Simulation summary

Calculations on a freestanding sheet of Bi2O2BrI (P4mm, #99) (1L nanosheet) with r²SCAN+D3(BJ) yield a cleaving energy of 0.29 J/m^2. With HSEsol, we obtain for an Al_Sn center in Au3In4Sn2 intermetallic (P-3m1, #164) (1 in every 8 substituted) a N(E) within ~0.4 eV of E_F of 0.277 states/eV per atom. Calculations on a (001)-oriented surface of Fe4Pt3Pd2 intermetallic (C2/m, #12) (7.7 Å slab) with r²SCAN+rVV10 yield a work function φ of 4.85 eV. With MS1, we obtain for a Cd_Al center (site 2 of 2) in NbNiAl2 intermetallic (I-4m2, #119) (25% Cd doping) a N(E) within ~0.4 eV of E_F of 0.711 states/eV per atom. Calculations on ordered Ta0.25Nb0.75Zn (I4mm, #107) with SevenNet-0 (machine-learned potential) (remark: doubtful: it relaxed to a cell whose proportions differ from the given one's by over 8%) yield a ΔH_f of -0.04 eV/atom. With r²SCAN, we obtain for a neutral As_P center (site 3 of 5) in InGa7P5As3 (Pm, #6) (32-atom simulation cell) a calculated largest spacing between adjacent energy levels near the Fermi level of 1.330 eV and a calculated electronic gap between occupied and empty levels of 1.330 eV. Calculations on a (001)-oriented surface of Ta5Ru6Cu intermetallic (Immm, #71) (19.7 Å slab) with r²SCAN+D3(BJ)+SOC (remark: doubtful: it includes the strain energy of another functional's geometry) yield a surface energy σ of 3.07 J/m^2. With SG4, we obtain for the (100) surface of YAuO (P4/nmm) (5.7 Å film) (remark: doubtful: it includes the strain energy of another functional's geometry) a surface energy σ of 1.07 J/m^2. Calculations on a (100)-oriented surface of SrCuIn3 intermetallic (I4mm, #107) (4.5 Å slab) with r²SCAN+SOC yield a work function φ of 3.57 eV. Calculations on Mn substituting for Nb (6-fold site) in Nb2V2C3 (R3m) (1 in 8) with r²SCAN yield a substitution energy of 2.50 eV. Calculations on a (110)-oriented surface of WCo2Al intermetallic (P4/mmm, #123) (7.6 Å slab) with GGA-PBEsol yield a surface energy σ of 3.07 J/m^2. Calculations on a Nb_Zr center in Zr2In9 intermetallic (P-3m1, #164) (1 in every 6 substituted) with r²SCAN yield a N(E) within ~0.4 eV of E_F of 0.406 states/eV per atom.